First-principles data

Task: estimate the r2SCAN+rVV10 result for monoclinic Au2BrH3Rb6 (C2/m).
Answer: electron density of states mass 0.77 m_e, effective density of conduction states at 300 K 1.7e+19 per cm³, distance to the next conduction band 1.11 eV, hole mass 3.0 m_e, hole density of states mass 3.1 m_e and effective density of valence states at 300 K 1.4e+20 per cm³

Q: What does r2SCAN+U give for rhombohedral NaO6Sc2U (R3)?
A: The site moments (U) is 0.90 μB.

Task: estimate the DFT (r2SCAN) result for tetragonal AuMnPd2 (P4/mmm).
Answer: field gradient Vzz (Mn) -0.34 ×10²¹ V/m², field gradient's asymmetry (Mn) 0.00, quadrupole coupling size (Mn) 2.74 MHz, highest NQR line (Mn) 0.823 MHz, field gradient Vzz (Pd) -4.35 ×10²¹ V/m² and field gradient's asymmetry (Pd) 0.11

Task: estimate the DFT (r2SCAN) result for tetragonal Ca2Ge2Mg (P4/mbm).
Answer: magnetisation 0.040 T and spin polarisation at Fermi level 23 %

Q: What does DFT (r2SCAN) give for rhombohedral Al2Li2Pt (R-3m)?
A: The states at Fermi level with spin-orbit coupling is 0.25 per eV per atom and the cohesive energy with spin-orbit coupling is 3.83 eV/atom.

Task: estimate the DFT (r2SCAN) result for orthorhombic Hf2PSc (Cmcm).
Answer: volume 20 Å³/atom

Q: What does r2SCAN+U give for triclinic O24P6Ta3Ti (P1)?
A: The mean Bader charge (Ti) is 2.22 e, the mean Bader charge (Ta) is 3.18 e, the mean Bader charge (P) is 3.92 e and the mean Bader charge (O) is -1.47 e.

Q: What does r2SCAN+rVV10 give for Cs2HgPdCl6 (I4/mmm)?
A: The energy above hull is 0.0 meV/atom, the cohesive energy is 2.94 eV/atom, the density is 4.51 g/cm³ and the formation energy with spin-orbit coupling is -1.482 eV/atom.

Q: What does DFT (r2SCAN) give for monoclinic CoO4Ta (C2/m)?
A: The r2SCAN gap without the coupling is 1.18 eV.

Q: What does r2SCAN+rVV10 give for orthorhombic BaSc2Te4 (Cmcm)?
A: The volume is 32 Å³/atom.

Q: What does DFT (r2SCAN) give for tetragonal AuCuTiZr (P4mm)?
A: The magnetic moment is 0.0 μB/atom.

Q: What does DFT (r2SCAN) give for Pd2AuZn2 (P4/mbm) (remark: metallic, and in good metals electrons carry most of the heat)?
A: The bulk over shear modulus is 6.28, the longitudinal sound speed is 3.80 km/s, the transverse sound speed is 1.38 km/s, the mean sound speed is 1.56 km/s, the Debye temperature is 189 K and the minimum lattice thermal conductivity is 0.60 W/(m K).

Task: estimate the DFT (r2SCAN) result for tetragonal MgNi14V (P4/mmm).
Answer: states at the Fermi level per eV per atom of its element (V 3d) 0.89 and states at the Fermi level per eV per atom of its element (Ni 3d) 0.96

Q: What does DFT (r2SCAN) give for trigonal Mg3RuZn8 (P3m1)?
A: The mean Bader basin volume (Mg) is 6.2 Å³, the mean Bader basin volume (Ru) is 22.5 Å³ and the mean Bader basin volume (Zn) is 17.3 Å³.

Task: estimate the DFT (r2SCAN) result for cubic O6PbRa2Sb (Fm-3m).
Answer: formation energy -2.1 eV/atom

Task: estimate the DFT (r2SCAN) result for orthorhombic GeIn3Y2 (Pmm2).
Answer: electrons per atom (filled shells, Ge 4s) 1.3, band centre from the Fermi level (filled shells, Ge 4s) -8.93 eV, electrons per atom (filled shells, Ge 4p) 2.9 and band centre from the Fermi level (filled shells, Ge 4p) -3.12 eV